Computed values

When GaSb [F-43m] (in uniaxial strain normal to (100), lateral lattice held) is calculated with DFT-r2SCAN, the tension-positive in-plane direct stress along [010] at the highest stress reached is 3.35 GPa, the normal stress σ acting in the plane at 90° to [010], at the highest point of the stress-strain curve (σ > 0 in tension) is 3.35 GPa, the shortest interatomic distance d(Ga–Sb) at the highest stress for pairs that were neighbours before straining is 2.98 angstrom and the max. Ga-Sb interatomic distance at max. stress (zero-strain neighbor list) is 2.98 angstrom.